Relaxed structures from a DFT study of Al on Si's site at the Si core of the Frank partial of vacancy type in SiC (P63mc)

They can include metastable forms and reference structures, such as a clean host or a free molecule. Learned potentials proposed many of the starting structures, and made any amorphous part.

The defect in the perfect supercell (AlC384Si383, net moment 0.9 μB), relaxed in r2SCAN:
768
Lattice="15.992 -20.1532 0 15.992 20.1532 0 0 0 12.3107" pbc="T T T"
Si 17.768 -17.631 0.002
C 17.77 -15.735 0
Si 15.992 -15.114 -0.001
C 10.661 -13.227 0
C 15.992 -13.225 0
C 21.323 -13.225 0
Si 14.215 -12.595 0
Si 19.546 -12.595 0
C 8.885 -10.703 0
C 14.215 -10.7 0
C 19.546 -10.7 0
Si 10.661 -10.078 0.001
Si 15.992 -10.077 0
Si 21.323 -10.078 0
C 10.662 -8.19 0
C 15.992 -8.188 0
C 21.323 -8.189 0
Si 7.108 -7.56 0.001
Si 12.438 -7.558 0.001
Si 17.769 -7.558 0
Si 23.1 -7.558 0
C 7.112 -5.666 0
C 12.439 -5.664 0
C 17.769 -5.663 0
C 23.099 -5.664 -0.001
Si 5.332 -5.04 0.001
Si 10.661 -5.04 0
Si 15.992 -5.039 0
Si 21.323 -5.04 -0.001
C 10.663 -3.151 0.001
C 15.992 -3.151 0
C 21.322 -3.151 -0.001
Si 3.557 -2.525 0.01
Si 8.885 -2.52 0
Si 14.215 -2.52 0
Si 19.546 -2.52 0
C 3.554 -0.625 0.003
C 8.885 -0.625 0.001
C 14.215 -0.625 0.001
C 19.546 -0.626 0
C 24.877 -0.625 -0.001
Si 0.007 0.01 0.011
Si 5.327 -0.002 0.003
Si 10.661 -0.002 0.001
Si 15.992 -0.002 0.001
Si 21.323 -0.002 0
Si 26.656 -0.002 -0.001
C 5.332 1.889 0.001
C 10.661 1.887 0.001
C 15.992 1.886 0
C 21.323 1.887 0
C 26.654 1.887 -0.001
Si 7.107 2.519 0.001
Si 12.438 2.518 0.001
Si 17.769 2.518 0
Si 23.1 2.518 0
Si 28.433 2.518 0
C 7.109 4.414 0
C 12.438 4.412 0
C 17.769 4.412 0
C 23.1 4.412 0
C 28.431 4.414 -0.001
Si 5.331 5.039 0
Si 10.661 5.037 0
Si 15.992 5.036 0
Si 21.323 5.036 0
Si 26.654 5.037 -0.001
C 10.661 6.925 0
C 15.992 6.924 0
C 21.323 6.924 0
Si 8.884 7.557 0
Si 14.215 7.556 0
Si 19.546 7.556 0
Si 24.877 7.556 0
C 14.215 9.449 0
C 19.546 9.449 0
C 8.884 9.451 0
Si 10.662 10.075 0
Si 15.993 10.076 0.001
Si 21.323 10.073 0
C 10.661 11.963 -0.001
C 15.992 11.961 -0.001
C 21.325 11.959 -0.001
Si 12.44 12.595 -0.001
Si 17.769 12.599 0.001
C 17.769 14.489 0.001
Si 15.106 -17.631 1.539
C 15.103 -15.735 1.539
Si 13.327 -15.115 1.538
Si 18.658 -15.114 1.539
C 13.326 -13.226 1.539
C 18.658 -13.225 1.539
Si 11.55 -12.596 1.539
Si 16.881 -12.595 1.539
C 11.55 -10.701 1.539
C 16.881 -10.7 1.539
C 22.211 -10.701 1.539
Si 7.996 -10.079 1.54
Si 13.327 -10.078 1.539
Si 18.658 -10.077 1.539
C 7.997 -8.191 1.539
C 13.327 -8.189 1.539
C 18.657 -8.188 1.539
C 23.988 -8.189 1.538
Si 9.773 -7.559 1.54
Si 15.104 -7.558 1.539
Si 20.434 -7.558 1.539
Si 25.766 -7.558 1.538
C 9.775 -5.664 1.539
C 15.104 -5.663 1.539
C 20.434 -5.663 1.538
C 25.765 -5.664 1.537
Si 7.996 -5.04 1.539
Si 13.326 -5.039 1.539
Si 18.657 -5.039 1.538
Si 23.989 -5.04 1.537
C 2.752 -3.182 1.543
C 8.001 -3.152 1.54
C 13.327 -3.151 1.539
C 18.657 -3.151 1.538
C 23.987 -3.151 1.538
C 29.32 -3.151 1.537
Si 6.22 -2.521 1.54
Si 11.55 -2.52 1.539
Si 16.881 -2.52 1.539
Si 22.211 -2.52 1.538
Si 27.547 -2.521 1.536
C 6.22 -0.626 1.54
C 11.55 -0.625 1.54
C 16.881 -0.626 1.539
C 22.211 -0.626 1.538
C 27.542 -0.626 1.538
C 0.888 -0.538 1.539
Si 2.654 0.009 1.542
Si 7.995 -0.002 1.541
Si 13.326 -0.002 1.54
Si 18.658 -0.002 1.539
Si 23.989 -0.002 1.538
Si 29.325 -0.005 1.538
C 2.675 1.903 1.54
C 7.996 1.887 1.54
C 13.327 1.887 1.539
C 18.657 1.886 1.539
C 23.988 1.887 1.538
C 29.32 1.888 1.538
Si 4.444 2.525 1.54
Si 9.773 2.518 1.54
Si 15.104 2.518 1.539
Si 20.435 2.518 1.539
Si 25.767 2.518 1.538
C 4.446 4.419 1.539
C 9.773 4.413 1.539
C 15.104 4.412 1.539
C 20.434 4.412 1.539
C 25.765 4.413 1.538
Si 7.996 5.037 1.539
Si 13.326 5.036 1.539
Si 18.657 5.036 1.539
Si 23.989 5.036 1.538
C 7.996 6.926 1.539
C 13.327 6.924 1.539
C 18.658 6.924 1.539
C 23.988 6.925 1.539
Si 6.219 7.557 1.539
Si 11.55 7.556 1.539
Si 16.881 7.556 1.539
Si 22.211 7.555 1.539
C 16.881 9.449 1.539
C 22.212 9.449 1.539
C 11.55 9.45 1.539
Si 7.997 10.075 1.539
Si 13.328 10.075 1.539
Si 18.658 10.075 1.54
C 13.327 11.962 1.538
C 18.659 11.961 1.539
Si 15.105 12.599 1.539
Si 20.439 12.59 1.54
C 15.105 14.489 1.538
C 20.447 14.474 1.54
Si 13.332 15.116 1.537
Si 18.668 15.121 1.539
Al 16.879 17.64 1.535
C 15.987 -18.249 3.086
Si 17.769 -17.631 3.078
C 17.77 -15.735 3.079
Si 15.992 -15.114 3.078
C 10.661 -13.227 3.078
C 15.992 -13.225 3.078
C 21.323 -13.225 3.079
Si 14.215 -12.595 3.078
Si 19.546 -12.595 3.078
C 8.885 -10.703 3.078
C 14.215 -10.7 3.078
C 19.546 -10.7 3.078
Si 10.661 -10.078 3.078
Si 15.992 -10.077 3.078
Si 21.323 -10.078 3.078
C 10.662 -8.19 3.078
C 15.992 -8.188 3.078
C 21.323 -8.189 3.077
Si 7.108 -7.56 3.079
Si 12.438 -7.558 3.078
Si 17.769 -7.558 3.078
Si 23.1 -7.558 3.077
C 7.112 -5.666 3.08
C 12.439 -5.664 3.078
C 17.769 -5.663 3.077
C 23.099 -5.664 3.076
Si 5.333 -5.04 3.077
Si 10.661 -5.04 3.078
Si 15.992 -5.039 3.077
Si 21.323 -5.04 3.076
Si 26.656 -5.039 3.076
C 5.349 -3.152 3.088
C 10.663 -3.151 3.079
C 15.992 -3.151 3.078
C 21.322 -3.151 3.077
C 26.652 -3.151 3.076
Si 3.561 -2.526 3.068
Si 8.885 -2.52 3.079
Si 14.215 -2.52 3.078
Si 19.546 -2.52 3.077
Si 24.877 -2.52 3.075
C 3.555 -0.626 3.077
C 8.885 -0.625 3.079
C 14.215 -0.626 3.078
C 19.546 -0.626 3.077
C 24.877 -0.626 3.077
C 30.209 -0.625 3.078
Si 0.008 0.01 3.069
Si 5.327 -0.002 3.079
Si 10.661 -0.002 3.079
Si 15.992 -0.002 3.078
Si 21.323 -0.002 3.077
Si 26.656 -0.002 3.077
C 5.332 1.889 3.079
C 10.662 1.887 3.078
C 15.992 1.886 3.078
C 21.323 1.887 3.077
C 26.654 1.887 3.077
Si 7.107 2.519 3.079
Si 12.438 2.518 3.078
Si 17.769 2.518 3.078
Si 23.1 2.518 3.077
Si 28.433 2.518 3.077
C 7.109 4.414 3.078
C 12.438 4.412 3.078
C 17.769 4.412 3.078
C 23.1 4.412 3.077
C 28.431 4.414 3.078
Si 5.331 5.039 3.078
Si 10.661 5.037 3.078
Si 15.992 5.036 3.077
Si 21.323 5.036 3.077
Si 26.654 5.037 3.077
C 10.661 6.925 3.078
C 15.992 6.924 3.078
C 21.323 6.924 3.078
Si 8.885 7.557 3.078
Si 14.215 7.556 3.077
Si 19.546 7.556 3.078
Si 24.877 7.556 3.078
C 14.215 9.449 3.077
C 19.546 9.449 3.078
C 8.884 9.451 3.078
Si 10.662 10.075 3.078
Si 15.993 10.075 3.078
Si 21.323 10.073 3.079
C 10.661 11.963 3.077
C 15.992 11.961 3.078
C 21.325 11.959 3.08
Si 12.44 12.595 3.077
Si 17.769 12.598 3.078
C 12.438 14.488 3.077
C 17.77 14.488 3.078
Si 15.987 15.121 3.085
Si 14.222 17.628 3.083
C 15.952 16.971 3.152
Si 15.103 -17.628 4.619
C 15.102 -15.733 4.619
Si 13.326 -15.114 4.617
Si 18.657 -15.115 4.617
C 13.326 -13.225 4.617
C 18.658 -13.225 4.617
Si 11.55 -12.596 4.616
Si 16.881 -12.595 4.617
C 11.55 -10.701 4.617
C 16.881 -10.7 4.617
C 22.211 -10.701 4.617
Si 7.996 -10.079 4.617
Si 13.327 -10.078 4.617
Si 18.658 -10.077 4.617
C 7.997 -8.191 4.618
C 13.327 -8.189 4.617
C 18.657 -8.188 4.616
C 23.988 -8.19 4.616
Si 9.773 -7.559 4.617
Si 15.104 -7.558 4.617
Si 20.434 -7.558 4.616
Si 25.765 -7.558 4.616
C 9.775 -5.664 4.618
C 15.104 -5.663 4.617
C 20.434 -5.663 4.615
C 25.764 -5.664 4.615
Si 7.997 -5.04 4.618
Si 13.327 -5.04 4.617
Si 18.657 -5.039 4.616
Si 23.988 -5.04 4.615
C 2.667 -3.151 4.618
C 8.003 -3.151 4.621
C 13.328 -3.151 4.617
C 18.657 -3.151 4.616
C 23.987 -3.151 4.615
C 29.305 -3.153 4.623
Si 6.224 -2.52 4.62
Si 11.55 -2.52 4.617
Si 16.881 -2.52 4.616
Si 22.211 -2.52 4.615
Si 27.538 -2.52 4.617
C 0.887 -0.625 4.616
C 6.221 -0.625 4.619
C 11.55 -0.625 4.617
C 16.881 -0.626 4.617
C 22.211 -0.626 4.616
C 27.541 -0.625 4.616
Si 2.664 -0.006 4.615
Si 7.995 -0.001 4.618
Si 13.327 -0.002 4.617
Si 18.658 -0.002 4.616
Si 23.989 -0.002 4.616
Si 29.323 -0.002 4.614
C 2.665 1.887 4.617
C 7.997 1.887 4.618
C 13.327 1.887 4.617
C 18.657 1.886 4.616
C 23.988 1.887 4.616
C 29.319 1.889 4.617
Si 4.441 2.518 4.617
Si 9.773 2.518 4.617
Si 15.104 2.518 4.617
Si 20.435 2.518 4.616
Si 25.766 2.518 4.616
C 4.443 4.414 4.617
C 9.773 4.413 4.617
C 15.104 4.412 4.617
C 20.434 4.412 4.616
C 25.765 4.413 4.616
Si 7.996 5.037 4.617
Si 13.327 5.036 4.616
Si 18.657 5.036 4.616
Si 23.989 5.036 4.616
C 7.996 6.926 4.617
C 13.327 6.924 4.616
C 18.658 6.924 4.617
C 23.988 6.925 4.617
Si 6.219 7.557 4.617
Si 11.55 7.555 4.616
Si 16.881 7.555 4.616
Si 22.211 7.555 4.617
C 11.549 9.449 4.616
C 16.881 9.449 4.616
C 22.212 9.449 4.618
Si 7.996 10.075 4.617
Si 13.327 10.073 4.616
Si 18.658 10.075 4.617
C 13.325 11.959 4.616
C 18.658 11.962 4.617
Si 15.103 12.59 4.62
Si 20.434 12.595 4.617
C 15.098 14.474 4.625
C 20.436 14.488 4.617
Si 13.328 15.113 4.616
Si 18.655 15.116 4.613
Si 16.869 17.627 4.615
C 15.991 -18.264 6.156
Si 17.769 -17.635 6.155
C 17.769 -15.739 6.156
Si 15.992 -15.114 6.156
C 10.661 -13.227 6.155
C 15.993 -13.225 6.156
C 21.323 -13.227 6.156
Si 14.215 -12.596 6.155
Si 19.546 -12.596 6.155
C 8.885 -10.703 6.156
C 14.215 -10.701 6.156
C 19.546 -10.701 6.155
Si 10.661 -10.078 6.156
Si 15.992 -10.077 6.156
Si 21.323 -10.078 6.155
C 10.662 -8.19 6.156
C 15.992 -8.188 6.155
C 21.322 -8.189 6.155
Si 7.108 -7.559 6.156
Si 12.438 -7.558 6.156
Si 17.769 -7.558 6.155
Si 23.099 -7.558 6.155
C 7.109 -5.664 6.156
C 12.439 -5.664 6.156
C 17.769 -5.663 6.155
C 23.099 -5.664 6.154
Si 5.33 -5.039 6.155
Si 10.662 -5.04 6.156
Si 15.992 -5.039 6.155
Si 21.322 -5.04 6.154
Si 26.652 -5.04 6.154
C 5.333 -3.151 6.158
C 10.664 -3.151 6.157
C 15.992 -3.151 6.155
C 21.321 -3.151 6.154
C 26.647 -3.152 6.156
Si 3.552 -2.52 6.153
Si 8.887 -2.52 6.158
Si 14.216 -2.52 6.155
Si 19.545 -2.52 6.154
Si 24.874 -2.52 6.154
C 3.554 -0.625 6.157
C 8.885 -0.625 6.157
C 14.215 -0.625 6.156
C 19.546 -0.626 6.155
C 24.876 -0.625 6.155
C 30.207 -0.626 6.155
Si 0.003 -0.002 6.153
Si 5.33 -0.002 6.157
Si 10.661 -0.001 6.157
Si 15.992 -0.002 6.156
Si 21.323 -0.002 6.155
Si 26.655 -0.001 6.155
C 5.331 1.888 6.156
C 10.662 1.887 6.156
C 15.992 1.886 6.155
C 21.323 1.887 6.155
C 26.653 1.887 6.155
Si 7.107 2.518 6.156
Si 12.438 2.518 6.156
Si 17.769 2.518 6.155
Si 23.1 2.518 6.155
Si 28.431 2.518 6.155
C 7.108 4.413 6.156
C 12.438 4.412 6.155
C 17.769 4.412 6.155
C 23.1 4.412 6.155
C 28.43 4.414 6.155
Si 5.33 5.037 6.155
Si 10.661 5.036 6.155
Si 15.992 5.036 6.155
Si 21.323 5.036 6.155
Si 26.654 5.037 6.155
C 10.661 6.925 6.155
C 15.992 6.923 6.155
C 21.323 6.924 6.155
Si 8.884 7.556 6.155
Si 14.215 7.555 6.155
Si 19.546 7.556 6.155
Si 24.877 7.556 6.155
C 14.215 9.448 6.155
C 19.546 9.45 6.156
C 8.884 9.451 6.155
Si 10.662 10.074 6.155
Si 15.993 10.072 6.156
Si 21.323 10.075 6.156
C 10.66 11.962 6.155
C 15.993 11.958 6.157
C 21.323 11.963 6.156
Si 12.438 12.593 6.155
Si 17.769 12.595 6.156
C 12.435 14.486 6.155
C 17.769 14.488 6.156
Si 15.991 15.114 6.154
C 15.992 17.001 6.168
Si 14.215 17.631 6.154
Si 15.105 -17.634 7.695
C 15.103 -15.738 7.694
Si 13.327 -15.116 7.694
Si 18.657 -15.116 7.694
C 13.327 -13.226 7.694
C 18.658 -13.226 7.694
Si 11.55 -12.596 7.694
Si 16.881 -12.595 7.694
C 11.55 -10.702 7.695
C 16.881 -10.7 7.694
C 22.211 -10.702 7.694
Si 7.996 -10.078 7.695
Si 13.327 -10.078 7.695
Si 18.658 -10.077 7.694
C 7.997 -8.19 7.695
C 13.327 -8.189 7.695
C 18.657 -8.188 7.694
C 23.987 -8.19 7.693
Si 9.773 -7.558 7.695
Si 15.104 -7.558 7.695
Si 20.434 -7.558 7.694
Si 25.765 -7.559 7.694
C 9.774 -5.664 7.695
C 15.104 -5.663 7.694
C 20.434 -5.663 7.693
C 25.762 -5.665 7.692
Si 7.995 -5.04 7.695
Si 13.327 -5.039 7.694
Si 18.657 -5.039 7.693
Si 23.987 -5.04 7.692
C 2.667 -3.151 7.696
C 7.998 -3.151 7.696
C 13.328 -3.151 7.695
C 18.657 -3.151 7.694
C 23.984 -3.151 7.693
C 29.315 -3.153 7.693
Si 6.218 -2.52 7.695
Si 11.551 -2.52 7.695
Si 16.881 -2.52 7.694
Si 22.209 -2.52 7.693
Si 27.54 -2.521 7.692
C 0.889 -0.624 7.695
C 6.219 -0.625 7.696
C 11.55 -0.625 7.695
C 16.881 -0.626 7.694
C 22.211 -0.626 7.693
C 27.542 -0.626 7.693
Si 2.665 -0.002 7.696
Si 7.995 -0.001 7.696
Si 13.327 -0.001 7.695
Si 18.658 -0.002 7.694
Si 23.988 -0.001 7.694
Si 29.321 -0.002 7.694
C 2.665 1.888 7.695
C 7.996 1.887 7.695
C 13.327 1.887 7.695
C 18.657 1.886 7.694
C 23.988 1.887 7.693
C 29.319 1.888 7.693
Si 4.441 2.518 7.695
Si 9.772 2.518 7.695
Si 15.104 2.518 7.695
Si 20.435 2.518 7.694
Si 25.765 2.518 7.694
C 4.442 4.414 7.695
C 9.773 4.413 7.694
C 15.104 4.412 7.694
C 20.434 4.412 7.694
C 25.765 4.413 7.694
Si 7.995 5.037 7.694
Si 13.327 5.036 7.694
Si 18.658 5.036 7.694
Si 23.988 5.036 7.694
C 7.996 6.925 7.694
C 13.327 6.924 7.694
C 18.658 6.923 7.694
C 23.988 6.925 7.694
Si 6.219 7.557 7.694
Si 11.55 7.556 7.694
Si 16.881 7.555 7.694
Si 22.211 7.556 7.694
C 11.55 9.45 7.694
C 16.882 9.447 7.694
C 22.212 9.45 7.695
Si 7.996 10.075 7.694
Si 13.327 10.074 7.694
Si 18.658 10.075 7.695
C 13.326 11.961 7.693
C 18.658 11.962 7.695
Si 15.104 12.593 7.695
Si 20.434 12.595 7.695
C 15.102 14.485 7.694
C 20.435 14.489 7.695
Si 13.326 15.112 7.692
Si 18.656 15.115 7.695
Si 16.879 17.633 7.694
C 15.991 -18.264 9.232
Si 17.768 -17.635 9.235
C 17.769 -15.738 9.233
Si 15.992 -15.114 9.232
C 10.661 -13.227 9.233
C 15.993 -13.225 9.232
C 21.323 -13.227 9.233
Si 14.215 -12.596 9.233
Si 19.546 -12.596 9.233
C 8.885 -10.702 9.233
C 14.215 -10.701 9.233
C 19.546 -10.701 9.233
Si 10.661 -10.078 9.233
Si 15.992 -10.077 9.233
Si 21.323 -10.078 9.233
C 10.662 -8.189 9.233
C 15.992 -8.188 9.233
C 21.323 -8.189 9.233
Si 7.107 -7.558 9.234
Si 12.438 -7.558 9.233
Si 17.769 -7.558 9.233
Si 23.1 -7.558 9.233
C 7.108 -5.664 9.234
C 12.439 -5.664 9.233
C 17.769 -5.663 9.233
C 23.099 -5.664 9.232
Si 5.329 -5.039 9.234
Si 10.662 -5.04 9.233
Si 15.992 -5.039 9.233
Si 21.323 -5.039 9.232
Si 26.652 -5.04 9.23
C 5.332 -3.151 9.234
C 10.664 -3.151 9.233
C 15.992 -3.151 9.233
C 21.322 -3.151 9.232
C 26.646 -3.152 9.229
Si 3.551 -2.52 9.237
Si 8.886 -2.519 9.233
Si 14.216 -2.52 9.233
Si 19.546 -2.52 9.232
Si 24.874 -2.52 9.23
C 3.554 -0.625 9.235
C 8.885 -0.625 9.234
C 14.216 -0.625 9.234
C 19.546 -0.626 9.233
C 24.876 -0.625 9.232
C 30.207 -0.626 9.232
Si 0.002 -0.002 9.237
Si 5.329 -0.002 9.236
Si 10.661 -0.001 9.234
Si 15.992 -0.002 9.233
Si 21.323 -0.002 9.233
Si 26.655 -0.001 9.232
C 5.33 1.888 9.234
C 10.662 1.887 9.234
C 15.992 1.886 9.233
C 21.323 1.887 9.233
C 26.653 1.888 9.232
Si 7.107 2.518 9.234
Si 12.438 2.518 9.234
Si 17.769 2.518 9.233
Si 23.1 2.518 9.233
Si 28.431 2.518 9.233
C 7.108 4.413 9.233
C 12.438 4.412 9.233
C 17.769 4.412 9.233
C 23.1 4.412 9.233
C 28.43 4.414 9.232
Si 5.33 5.037 9.233
Si 10.661 5.036 9.233
Si 15.992 5.036 9.233
Si 21.323 5.036 9.233
Si 26.654 5.037 9.232
C 10.661 6.924 9.233
C 15.992 6.924 9.233
C 21.323 6.924 9.233
Si 8.884 7.556 9.233
Si 14.215 7.555 9.233
Si 19.546 7.556 9.233
Si 24.877 7.556 9.233
C 14.215 9.449 9.233
C 19.546 9.45 9.233
C 8.884 9.451 9.233
Si 10.662 10.074 9.233
Si 15.993 10.073 9.233
Si 21.323 10.075 9.234
C 10.66 11.962 9.232
C 15.993 11.958 9.231
C 21.323 11.963 9.234
Si 12.438 12.593 9.232
Si 17.769 12.595 9.234
C 12.434 14.486 9.23
C 17.769 14.488 9.233
Si 15.99 15.114 9.232
C 15.992 17.001 9.221
Si 14.214 17.631 9.23
Si 15.103 -17.628 10.771
C 15.102 -15.733 10.769
Si 13.326 -15.114 10.771
Si 18.657 -15.115 10.772
C 13.326 -13.225 10.772
C 18.658 -13.225 10.772
Si 11.55 -12.596 10.772
Si 16.881 -12.595 10.772
C 11.55 -10.701 10.772
C 16.881 -10.7 10.772
C 22.211 -10.701 10.771
Si 7.996 -10.079 10.772
Si 13.327 -10.078 10.772
Si 18.658 -10.077 10.772
C 7.997 -8.191 10.772
C 13.327 -8.189 10.772
C 18.657 -8.188 10.772
C 23.988 -8.19 10.771
Si 9.773 -7.559 10.772
Si 15.104 -7.558 10.772
Si 20.434 -7.558 10.772
Si 25.765 -7.558 10.771
C 9.774 -5.664 10.772
C 15.104 -5.663 10.772
C 20.434 -5.663 10.771
C 25.764 -5.664 10.77
Si 7.996 -5.04 10.772
Si 13.327 -5.039 10.772
Si 18.657 -5.039 10.771
Si 23.988 -5.04 10.77
C 2.665 -3.151 10.774
C 8.002 -3.151 10.771
C 13.327 -3.151 10.772
C 18.657 -3.151 10.772
C 23.986 -3.151 10.771
C 29.302 -3.152 10.762
Si 6.223 -2.52 10.77
Si 11.55 -2.52 10.772
Si 16.881 -2.52 10.772
Si 22.211 -2.52 10.771
Si 27.538 -2.521 10.766
C 0.886 -0.625 10.773
C 6.22 -0.625 10.773
C 11.55 -0.625 10.773
C 16.881 -0.626 10.772
C 22.211 -0.626 10.771
C 27.541 -0.625 10.77
Si 2.663 -0.005 10.777
Si 7.995 -0.001 10.774
Si 13.327 -0.002 10.773
Si 18.658 -0.002 10.772
Si 23.989 -0.002 10.771
Si 29.323 -0.002 10.774
C 2.665 1.888 10.773
C 7.997 1.887 10.773
C 13.327 1.887 10.772
C 18.657 1.886 10.772
C 23.988 1.887 10.771
C 29.318 1.889 10.77
Si 4.441 2.518 10.774
Si 9.773 2.518 10.773
Si 15.104 2.518 10.772
Si 20.435 2.518 10.772
Si 25.766 2.518 10.772
C 4.442 4.414 10.773
C 9.773 4.413 10.772
C 15.104 4.412 10.772
C 20.434 4.412 10.772
C 25.765 4.413 10.771
Si 7.996 5.037 10.772
Si 13.326 5.036 10.772
Si 18.657 5.036 10.772
Si 23.989 5.036 10.771
C 7.996 6.926 10.772
C 13.327 6.924 10.772
C 18.658 6.924 10.772
C 23.988 6.925 10.772
Si 6.219 7.557 10.771
Si 11.55 7.556 10.772
Si 16.881 7.556 10.772
Si 22.211 7.555 10.771
C 11.549 9.449 10.771
C 16.881 9.449 10.772
C 22.212 9.449 10.772
Si 7.996 10.075 10.772
Si 13.326 10.073 10.772
Si 18.658 10.075 10.773
C 13.325 11.958 10.771
C 18.658 11.962 10.773
Si 15.102 12.591 10.769
Si 20.434 12.595 10.773
C 15.098 14.474 10.763
C 20.435 14.488 10.773
Si 13.327 15.113 10.767
Si 18.655 15.116 10.775
Si 16.866 17.626 10.773
C 15.951 16.973 12.241
C 15.987 -18.249 12.302
Si 26.656 -5.039 12.308
C 5.346 -3.152 12.305
C 26.652 -3.151 12.309
Si 24.877 -2.52 12.309
C 30.209 -0.626 12.308
C 12.438 14.488 12.309
Si 15.987 15.123 12.299
Si 14.222 17.626 12.296
